First-principles data

- Sc6S2Se2Te5 in C2/m: HSE06+D3 unit-cell parameter a 20.57 Å, unit-cell parameter b 3.966 Å, lattice constant c 10.43 Å, density 4.553 g/cm3, mean distance to the closest neighbouring atom 2.684 Å, β (conventional cell) 104.3 degrees